According to r²SCAN, La₂AuZn₂ (C2/m) has a colour parameter L* of 82, a CIELAB a* of -1, a b* of 7 and a CIELAB chroma C* of 7.
According to r²SCAN, MgIrO₄ (P2₁/c) has an EFG tensor eigenvalue V_zz for Mg of -1.14 ×10²¹ V/m², a (V_xx − V_yy)/V_zz at the Mg site of 0.80, an abs(C_Q) for Mg of 5.50 MHz and a highest-frequency Mg NQR line of 1.50 MHz.
At the r²SCAN level, Mg₈Pd₂Au (C2/m) shows an intensity reflection coefficient at 450 nm of 73 %, an intensity reflection coefficient at 550 nm of 77 %, an intensity reflection coefficient at 633 nm of 78 % and an intensity reflection coefficient at 650 nm of 77 %.
At the r²SCAN level, La₆CrSn₂S₁₄ (P1) shows a conduction-band effective mass of 6.20 m₀.
According to r²SCAN+rVV10, Ga₄HCl₆ (Pmn2₁) has an electron effective mass m_e* along the a direction of 0.74 m₀, an electron effective mass along the c axis of 1.0 m₀ and an electron mass parallel to the b-axis of 1.1 m₀.
At the r²SCAN+rVV10 level, C₁₄H₂₈N₂O₁₂Zn (P1̄) shows a C24 of 0.6 GPa, a C25 of -5.0 GPa, a C26 of 4.3 GPa, a C34 of -21.1 GPa, a C35 of -10.5 GPa and a C36 of 7.4 GPa.
At the HSE level, C₁₀H₈Br₂CdN₂ (C2/c) shows a calculated minimum direct band gap of 3.60 eV and a calculated E_g^SOC of 3.50 eV.
According to r²SCAN, Hf₃Zr₃RhBi₂ (P6̄2m) has an abs(C_Q) for Zr of 28.0 MHz, a highest-frequency Zr NQR line of 7.78 MHz, an EFG tensor eigenvalue V_zz for Rh of 18.1 ×10²¹ V/m², a (V_xx − V_yy)/V_zz at the Rh site of 0.00, an EFG tensor eigenvalue V_zz for Bi of -2.49 ×10²¹ V/m² and a (V_xx − V_yy)/V_zz at the Bi site of 0.00.
At the r²SCAN level, YPdPt₄ (P6̄m2) shows a mean ε2 over 800–2500 nm (interband only, no Drude term) of 45.
According to r²SCAN, LaPdAgAl₂ (P4/nmm) has an EFG tensor eigenvalue V_zz for La of 2.59 ×10²¹ V/m², a (V_xx − V_yy)/V_zz at the La site of 0.00, an abs(C_Q) for La of 12.9 MHz, a highest-frequency La NQR line of 2.77 MHz, an EFG tensor eigenvalue V_zz for Pd of 2.88 ×10²¹ V/m² and a (V_xx − V_yy)/V_zz at the Pd site of 0.00.
At the r²SCAN level, Gd3Ta2N6 (I4/mmm) shows a net spin moment of 0.00 μB per atom.
According to r²SCAN, Ti₃Rh₂Au (P4/mmm) has an Im ε_inter at ħω = 0.5 eV of 78, an Im ε_inter at ħω = 0.75 eV of 66, an Im ε_inter at ħω = 1 eV of 42, an Im ε_inter at ħω = 1.25 eV of 37, an Im ε_inter at ħω = 1.5 eV of 29 and an Im ε_inter at ħω = 2 eV of 16.
According to r²SCAN+rVV10, LaScSb₂ (R3̄m) has an electronic density of states at the Fermi level N(E_F) of 0.13 per eV per atom.
According to r²SCAN, Ca₂AgTeO₆ (P1) has a silver 4d occupation number per atom of 9.4, a barycentre of the filled part of the Ag 4d band referenced to the valence band edge E_v of -2.97 eV, a tellurium 5s occupation number per atom of 0.7, a barycentre of the filled part of the Te 5s band referenced to the valence band edge E_v of -9.54 eV, a tellurium 5p occupation number per atom of 1.2 and a barycentre of the filled part of the Te 5p band referenced to the valence band edge E_v of -5.56 eV.
According to r²SCAN, Ba₅Rh₂ (C2/c) has a C44 of 9.1 GPa, a C55 of 9.2 GPa, a C66 of 2.9 GPa, a C15 of -0.7 GPa, a C25 of -4.3 GPa and a C35 of -3.0 GPa.
At the r²SCAN+U level, Mg₁₄NiCoO₁₆ (P4/mmm) shows a Bader volume averaged over Mg sites of 4.4 Å³, a Bader volume averaged over Ni sites of 8.7 Å³, a Bader volume averaged over Co sites of 8.8 Å³ and a Bader volume averaged over O sites of 13.6 Å³.
At the r²SCAN level, SrZrSiO₅ (C2/c) shows an energy offset between the first and second valence bands of 0.02 eV.
According to r²SCAN, Mg₂Ga₈Al (P4/mmm) has a d_NN(Ga–Al) of 2.71 Å, a NN Ga–Ga separation of 2.87 Å and a d_NN(Mg–Ga) of 2.90 Å.
According to r²SCAN+rVV10, K4Ce3BiSe8 (R-3m) has a d_NN(Bi–Se) of 2.97 Å, a d_NN(Ce–Se) of 2.98 Å and a d_NN(K–Se) of 3.30 Å.
According to r²SCAN, Zr₄N₅ (C2/m) has a wavelength of the dip in reflectivity of 600 nm and a reflectance R(λ_dip) of 14 %.
According to r²SCAN, HgMn(SeCN)₄ (I4̄) has an electron effective mass in the ab plane of 1.5 m₀ and an electron effective mass along the c axis of 2.2 m₀.
At the r²SCAN level, Ba₂Zn₃In₅ (P4̄m2) shows a resistivity–mean free path product along the worst axis of 31.1 ×10⁻¹⁶ Ω m².
According to r²SCAN, Co₂RhGa₄ (I4/mmm) has a volume-specific absorption cross-section σ_abs/V of a small sphere in H₂O (400–700 nm) of 20 μm²/μm³ and a volume-specific absorption cross-section σ_abs/V of a small sphere in H₂O (700–1350 nm) of 6.6 μm²/μm³.
According to HSE, Bi₂Pd₃O₈ (C2/m) has a calculated VBM–CBM gap of 1.19 eV.
At the r²SCAN level, Ca3In (P63/mmc) shows a formation energy of -0.36 eV atom⁻¹.
According to r²SCAN+U, Rb₃PuBr₇ (Cm) has a barycentre of the filled part of the Br 4p band referenced to the valence band edge E_v of -1.40 eV.
At the r²SCAN level, PbGaO(BO₃) (Pnma) shows a C44 of 69.5 GPa, a C55 of 63.7 GPa and a C66 of 49.9 GPa.
According to r²SCAN+rVV10, K₂BeVSe₄ (Fddd) has an average Bader charge of K of 0.83 e, an average Bader charge of Be of 1.62 e, an average Bader charge of V of 1.39 e and an average Bader charge of Se of -1.17 e.
At the r²SCAN+rVV10 level, Cs₂K₂HgAs₂ (R3̄m) shows a formation energy of -0.55 eV atom⁻¹.
At the r²SCAN level, LuAM (LuAM) shows a Bader volume averaged over Lu sites of 12.1 Å³, a Bader volume averaged over Al sites of 3.6 Å³ and a Bader volume averaged over O sites of 15.3 Å³.
According to r²SCAN+rVV10, CsRbGeSe3 (C2/m) has a distance to the convex hull of 0.0 meV/atom, a cohesive energy of 3.35 eV atom⁻¹ and a D_calc of 4.15 g cm⁻³.
According to r²SCAN, TmAlB4 (Pbam) has an average Bader charge of Tm of 1.67 e, an average Bader charge of Al of 2.21 e and an average Bader charge of B of -0.97 e.